DFT results

Formula	Symmetry	System	Functional	Remark	Result
HgNaPO₄	Cmcm, orthorhombic	negative charge carriers (e⁻)	r2SCAN + spin-orbit coupling	-	Seebeck coefficient at 900 K (doping 1e+18 per cm³) -532 μV/K; Seebeck coefficient at 900 K (doping 1e+19 per cm³) -336 μV/K; Seebeck coefficient at 900 K (doping 1e+20 per cm³) -154 μV/K
MgNa₄Si₂Se₆	C2, monoclinic	positive charge carriers (holes)	r2SCAN + spin-orbit coupling	-	Seebeck coefficient at 900 K (doping 1e+18 per cm³) 769 μV/K; Seebeck coefficient at 900 K (doping 1e+19 per cm³) 570 μV/K; Seebeck coefficient at 900 K (doping 1e+20 per cm³) 372 μV/K; Seebeck coefficient at 900 K (doping 1e+21 per cm³) 175 μV/K
ZrTeO5	C2/c	holes	r2SCAN + spin-orbit coupling	-	Seebeck coefficient at 900 K (doping 1e+18 per cm³) 756 μV/K; Seebeck coefficient at 900 K (doping 1e+19 per cm³) 558 μV/K; Seebeck coefficient at 900 K (doping 1e+20 per cm³) 361 μV/K; Seebeck coefficient at 900 K (doping 1e+21 per cm³) 180 μV/K
BaAgAuSiTe4	C2	electrons	HSE06 + spin-orbit coupling	-	Seebeck coefficient at 900 K (doping 1e+18 per cm³) -29 μV/K; Seebeck coefficient at 900 K (doping 1e+19 per cm³) -278 μV/K; Seebeck coefficient at 900 K (doping 1e+20 per cm³) -160 μV/K
alpha-AlF₃	-	positive charge carriers (holes)	r2SCAN + spin-orbit coupling	The holes are so heavy that they may hop rather than move in bands, which the calculation assumes	Seebeck coefficient at 900 K (doping 1e+18 per cm³) 919 μV/K; Seebeck coefficient at 900 K (doping 1e+19 per cm³) 721 μV/K; Seebeck coefficient at 900 K (doping 1e+20 per cm³) 522 μV/K; Seebeck coefficient at 900 K (doping 1e+21 per cm³) 324 μV/K
half-Heusler ScNiBi	F-43m	holes	r2SCAN + spin-orbit coupling	The undoped crystal's own electrons and holes change the coefficient by 10 μV/K or more up to 10¹⁸ per cm³ at 300 K, up to 10²⁰ at 600 K and up to 10²⁰ at 900 K, and the second set's often at heavier doping and lower temperature too. Those values, of which some even have their sign reversed, hang on the gap, and on giving electrons and holes the same relaxation time. HSE06 gives these bands a gap of 0.18 eV	Seebeck coefficient at 900 K (doping 1e+18 per cm³) -2 μV/K; Seebeck coefficient at 900 K (doping 1e+19 per cm³) 15 μV/K; Seebeck coefficient at 900 K (doping 1e+20 per cm³) 132 μV/K; Seebeck coefficient at 900 K (doping 1e+21 per cm³) 93 μV/K
GaYF₆	Fm3̄m, cubic	positive charge carriers (holes)	HSE06 + spin-orbit coupling	-	Seebeck coefficient at 900 K (doping 1e+18 per cm³) 905 μV/K; Seebeck coefficient at 900 K (doping 1e+19 per cm³) 707 μV/K; Seebeck coefficient at 900 K (doping 1e+20 per cm³) 508 μV/K; Seebeck coefficient at 900 K (doping 1e+21 per cm³) 310 μV/K
ZnCd₅O₆	C2/m, monoclinic	negative charge carriers (e⁻)	HSE06 + spin-orbit coupling	-	Seebeck coefficient at 900 K (doping 1e+18 per cm³) -404 μV/K; Seebeck coefficient at 900 K (doping 1e+19 per cm³) -224 μV/K; Seebeck coefficient at 900 K (doping 1e+20 per cm³) -78 μV/K
Ge2SiS4	P21/c	holes	r2SCAN + spin-orbit coupling	-	Seebeck coefficient at 900 K (doping 1e+18 per cm³) 740 μV/K; Seebeck coefficient at 900 K (doping 1e+19 per cm³) 542 μV/K; Seebeck coefficient at 900 K (doping 1e+20 per cm³) 343 μV/K; Seebeck coefficient at 900 K (doping 1e+21 per cm³) 148 μV/K
Sr₃TeSe₂	Immm, orthorhombic	positive charge carriers (holes)	r2SCAN + spin-orbit coupling	-	Seebeck coefficient at 900 K (doping 1e+18 per cm³) 628 μV/K; Seebeck coefficient at 900 K (doping 1e+19 per cm³) 431 μV/K; Seebeck coefficient at 900 K (doping 1e+20 per cm³) 246 μV/K; Seebeck coefficient at 900 K (doping 1e+21 per cm³) 104 μV/K
AgZnInSe3	Cm	electrons	HSE06 + spin-orbit coupling	-	Seebeck coefficient at 900 K (doping 1e+18 per cm³) -362 μV/K; Seebeck coefficient at 900 K (doping 1e+19 per cm³) -182 μV/K; Seebeck coefficient at 900 K (doping 1e+20 per cm³) -64 μV/K
Sr6CaZr(BO3)6	R-3	holes	r2SCAN + spin-orbit coupling	The holes are so heavy that they may hop rather than move in bands, which the calculation assumes	Seebeck coefficient at 900 K (doping 1e+18 per cm³) 848 μV/K; Seebeck coefficient at 900 K (doping 1e+19 per cm³) 649 μV/K; Seebeck coefficient at 900 K (doping 1e+20 per cm³) 451 μV/K; Seebeck coefficient at 900 K (doping 1e+21 per cm³) 253 μV/K
Nb₂MgO₆	P4₂/mnm, tetragonal	positive charge carriers (holes)	HSE06 + spin-orbit coupling	-	Seebeck coefficient at 900 K (doping 1e+18 per cm³) 714 μV/K; Seebeck coefficient at 900 K (doping 1e+19 per cm³) 516 μV/K; Seebeck coefficient at 900 K (doping 1e+20 per cm³) 320 μV/K; Seebeck coefficient at 900 K (doping 1e+21 per cm³) 141 μV/K
WInYO₆	P4₂nm, tetragonal	negative charge carriers (e⁻)	r2SCAN + spin-orbit coupling	-	Seebeck coefficient at 900 K (doping 1e+18 per cm³) -764 μV/K; Seebeck coefficient at 900 K (doping 1e+19 per cm³) -566 μV/K; Seebeck coefficient at 900 K (doping 1e+20 per cm³) -367 μV/K; Seebeck coefficient at 900 K (doping 1e+21 per cm³) -168 μV/K
CdAlAsSe	R3m	electrons	HSE06 + spin-orbit coupling	-	Seebeck coefficient at 900 K (doping 1e+18 per cm³) -374 μV/K; Seebeck coefficient at 900 K (doping 1e+19 per cm³) -189 μV/K; Seebeck coefficient at 900 K (doping 1e+20 per cm³) -74 μV/K
rhombohedral BiAgSe₂	R3̄m, rhombohedral	positive charge carriers (holes)	r2SCAN + spin-orbit coupling	The undoped crystal's own electrons and holes change the coefficient by 10 μV/K or more up to 10¹⁸ per cm³ at 300 K, up to 10¹⁹ at 600 K and up to 10²⁰ at 900 K, and the second set's often at heavier doping and lower temperature too. Those values hang on the gap, and on giving electrons and holes the same relaxation time. r2SCAN usually makes a gap too narrow. HSE06 gives these bands a gap of 0.38 eV	Seebeck coefficient at 900 K (doping 1e+18 per cm³) 124 μV/K; Seebeck coefficient at 900 K (doping 1e+19 per cm³) 162 μV/K; Seebeck coefficient at 900 K (doping 1e+20 per cm³) 286 μV/K; Seebeck coefficient at 900 K (doping 1e+21 per cm³) 149 μV/K